Simulation summary

With DFT (r2SCAN), we obtain for HP3-SiS2 (+1.6% biaxial strain in (100), no Poisson relaxation) a strain-induced change in total energy of 2.758 meV per atom and an average in-plane stress (tensile positive) of 1.300 GPa.

With GFN1-xTB (tight binding), we obtain for rhombohedral Al5P4Sb (#160) (under biaxial strain of +1% in the (0001) plane) a strain-induced change in total energy of 1.995 meV per atom and an average in-plane stress (tensile positive) of 1.417 GPa.

With DFT (r2SCAN), we obtain for InP ([001], [110] shear strain component = +5.4%) a strain-induced change in total energy of 10.75 meV per atom and a shear component of the stress tensor of 2.473 GPa.

With rSCAN, we obtain for rhombohedral Bi2S3 (#167) (+1.6% strain along the [0001] axis, no transverse cell relaxation) a strain-induced change in total energy of 1.410 meV per atom and an axial stress under uniaxial loading (tensile positive) of 1.068 GPa.